DFT results

| crystal | system | method | remark | infrared intensity lost (per cell, as that of one line of the same height) [km/mol] |
|---|---|---|---|---|
| α-cristobalite SiO2(101) surface with 4.9 single silanol groups per nm² | loss peak (mostly the O-H stretch of weakly hydrogen-bonded OH bonded to Si; the lower in wavenumber of 2 such) in the infrared difference spectrum (after less before, reacting groups only, field normal to the surface, 20 cm-1 line width) of the step O-H* + SiH3(NiPr2) → O-SiH3* + HNiPr2, 1.6 nm² surface cell | r2SCAN+rVV10 | not checked against measurements; the product may have lower forms | 18 |